[r²SCAN+rVV10] I4/mcm Mo5Si3(110) on R3m GeTe(11-20), fit 2 (remark: this method failed a lab check: work of separation): work of separation = 2.39 J/m²
[HSE06 with r²SCAN's spin-orbit shift] GaS on WSi2N4: calculated lower sheet's gap = 2.73 eV, calculated upper sheet's gap = 3.30 eV
[r²SCAN+rVV10] P4/mmm CoPt(101) on Im-3m W(111), fit 3: work of separation = 4.25 J/m², shortest distance across = 2.52 Å, contact potential = 1.01 eV
[r²SCAN+rVV10 with HSE06 band edges] Pnma TiSi(110) on P-43m Cu3TaS4(100) (remark: this method failed a lab check: a barrier's change between two metals on one substrate): electron barrier = 1.13 eV, hole barrier = 1.72 eV
[r²SCAN+rVV10 with HSE06 band edges] I4/mcm Ir3Si(101) on Pnma YFeO3(110) (remark: this method failed a lab check: a barrier's change between two metals on one substrate): electron barrier = 1.35 eV, hole barrier = 2.28 eV
[r²SCAN+rVV10] MgBr₂/PtSeS heterobilayer: binding energy = 11.1 meV/Å², spacing = 3.52 Å, interface dipole = -0.114 eV
[DFT (r2SCAN)] TiLaGe₃ in P6₃/mmc: net magnetic moment = 0.00 μB per atom
[a dielectric-dependent hybrid+SOC] KₓAg₁₋ₓNbO₃ (x = 0.5)/SrHfₓSn₁₋ₓO₃ (x = 0.75) heterostructure, coherently strained to (001)-oriented PrScO₃ (remark: this method failed a lab check: barrier for electrons): electron barrier from the first layer into the second = 3.16 eV